Computed values

Calculations on Mo3Ru in Pm-3n with r2SCAN meta-GGA yield a shear modulus G of 117 GPa and a tensile modulus of 309 GPa.
With r²SCAN+U, we obtain for Co3P6O20 in C2221 a formation enthalpy of -1.99 eV/atom.
With r2SCAN meta-GGA, we obtain for MgAl2Si2 in P-3m1 a shear modulus G of 38 GPa and a tensile modulus of 97 GPa.
Calculations on Li2Cd2O3(01-18) surface in R-3m with r2SCAN meta-GGA yield a surface energy of 0.81 J/m2.